Computed values

We ran DFT-r2SCAN on GaCr5 (space group Cmmm) and found that its maximum local moment m_max is 2.66 Bohr magnetons, its spontaneous magnetization is 0.43 T and its absolute spin polarisation at the Fermi level is 31 %.

When Ga3Co4V (space group I4/mmm) is calculated with DFT-r2SCAN (remark: the magnetic order is undecided), the maximum local moment m_max is 1.05 Bohr magnetons, the spontaneous magnetization is 0.00 T, the absolute spin polarisation at the Fermi level is 0.00 % and the FM stabilisation energy against the most favourable competing order is -3 meV per magnetic atom.

We ran r2SCAN+rVV10 on In8NiAs7S32 (space group C2) (remark: the magnetic order is undecided) and found that its maximum local moment m_max is 0.46 Bohr magnetons, its spontaneous magnetization is 0.01 T and its FM stabilisation energy against the most favourable competing order is -1 meV per magnetic atom.

We ran DFT-PBEsol on RhCaO3 (space group Cmcm) and found that its maximum local moment m_max is 0.40 Bohr magnetons, its spontaneous magnetization is 0.00 T, its absolute spin polarisation at the Fermi level is 0.00 % and its FM stabilisation energy against the most favourable competing order is -4 meV per magnetic atom.